DFT results

hexafluoroacetylacetone (enol) adsorbed on α-cristobalite SiO2(101) with 2.4 OSiMe3 and 2.4 OH per nm², coverage 0.61 per nm², reacted: C6H5O2F6 (with CH3 from the surface, on Si), 1 O-H bond opened and 1 O-H bond formed by rev-vdW-DF2//r²SCAN+rVV10 (remark: not checked against measurements; one of several forms of this termination; other products may be lower) → ΔE_ads, reactive, from the gas phase (exothermic < 0) -1.47 eV
SnCl4 adsorbed on Si(100)-(2×1), with one H on each dimer atom, coverage 0.85 per nm², reacted: split into SnCl3 (on Si) and Cl (on Si), 1 Sn-Cl bond opened by r²SCAN+rVV10 (remark: not checked against measurements; other products may be lower) → ΔE_ads, reactive, from the gas phase (exothermic < 0) -1.14 eV